Calculated properties

compound  symmetry  system  functional  remark  result
TiSiO4  Cmmm  (010) surface, 6.4 Å film  PBE  -  mean nearest-neighbour distance 1.803 angstrom; distance between the top and bottom atomic planes of the slab 5.760 angstrom; minimum distance between any two atoms 1.703 angstrom
monoclinic Mo₂W₂S₇Se  Pm  -  r2SCAN  -  calculated min. direct gap 1.581 eV
monoclinic GaInNSb  Cm  free-standing 2D crystal, thickness 1 layer  rVV10  doubtful  WF 4.6 eV
(11-20)-oriented rhombohedral NbTaLi₂O₆ surface  R-3  film 5.2 angstroms in thickness  HSE06@PBE  doubtful: the cells may differ in a second way, such as a distortion that only some of them made, so their differences needn't come from the stated change  calculated min. direct gap 5.570 eV
(100)-oriented tetragonal SnSiO₄ surface  I-4  film 13.1 angstroms in thickness  HSEsol  -  IP 9.3 eV
monoclinic GaInSe₂  Cm  free-standing 2D crystal, 2-layer stack  r2SCAN+D3(BJ)  -  cleaving energy 0.4 J m⁻²
(11-20)-oriented rhombohedral Al₄InP₃As₂ surface  R3m  film 8.0 angstroms in thickness  PBE  -  IP 5.5 eV
Ga2SeS  R3m  sheet, 2 layers  HSE06@PBE  doubtful  EA 4.0 eV
(11-20)-oriented trigonal Ge₅Si surface  P3m1  H-terminated 8.1 Å slab  BLYP  -  calculated VBM–CBM gap 1.0 eV
rock-salt zirconium nitride  -  -  PBE  -  electronic density of states near the Fermi level (within about 0.4 eV) 0.326 states/eV per atom
BaSrTiSnO6  I-4  -  r2SCAN  doubtful  hole effective mass (harmonic mean over directions) 1.186 m_e
SnHfO3  R-3  sheet, 2 layers  r2SCAN+rVV10  -  IP 5.2 eV